DFT results

When Ag4 Hf1 Zn5 (P4/mmm, no. 123) is calculated with r2SCAN meta-GGA, the ΔH$_f$ is -0.07 eV atom⁻¹.